First-principles data

| Crystal | Symmetry | Method | Result |
|---|---|---|---|
| In₄Al₂N₅P | P3m1, #156 | vdW-DF3-opt2 | calculated energy gap 0.00 eV |
| Li2TeI6 | R-3 | r²SCAN+D3(BJ) | elastic modulus C13 5.95 GPa; elastic modulus C33 19.99 GPa; elastic modulus C44 5.70 GPa; Hill-averaged Poisson ratio 0.244 |